Compound, System, Functional, Remark, Result
"a-InGaZnO4 (low density, 5.24 g/cc)", "O atom (bonded to 2 In and 1 Ga; 3.68 Å from the defect) at an O vacancy (charge +2; the missing O was bonded to 1 In, 1 Ga and 1 Zn; nearest metals In at 2.6 Å, Zn at 2.9 Å and Zn at 3.4 Å)", r²SCAN, "not checked against measurements; a learned potential made the glass; includes a lasting rearrangement of the glass; without the cell's charged background, about 0.2 eV higher per unit of positive charge; with the core hole its sign may differ", "O 1s binding energy shift without final-state effects, relative to the O average in the defect-free film 0.40 eV; O 1s binding energy shift in the initial-state approximation, relative to the same atom without the defect 0.05 eV"
one Bi atom on free-standing monolayer 1H-MoSe2 with a vacancy of one Mo and all its six Se neighbours, where it lands, r2SCAN+rVV10, -, Bi Bader charge -0.29 e; Bi magnetic moment (Hirshfeld) 0.03 Bohr magnetons; total magnetisation 1 Bohr magnetons; shortest Bi-Mo distance 3.02 angstrom
mono-F-terminated Si(100)-(2×1) (one F bonded to each dimer atom), "etch step H(g) → H (on its neighbour Si), with the surface's Si-Si parted (the first reaction of H• near the Si-Si back bond of (*Si)2(*SiF)SiF), 1.18 nm² surface cell", HSE06-D3(BJ)//r2SCAN+rVV10 with a CCSD(T) cluster correction, not checked against measurements, reaction energy referenced to the separated reactants -0.87 eV
reaction SiIN(CH3)2* → SiN(CH3)2* + I* on Si-terminated ZrSi2(021) (axes c < a < b), -, rev-vdW-DF2, not checked against measurements, ΔE of reaction with adsorbates at infinite separation -0.92 eV